formula	system	functional	remark	thermodynamic charge-state transition energy (+3/+2) measured from the valence band top of amorphous InGaZnO₄ [eV]
O vacancy with added H near the amorphous SiO₂/amorphous InGaZnO₄ interface (model 2)	1.7 Å into the a-SiO₂ from interface 1	TASK	one site in one model; a metastable level in HSE06; the passivant doesn't stay bonded at the defect; includes a wider rearrangement of the stack; an unsure charge correction; the same calculation in HSE06 missed its lab check	2.35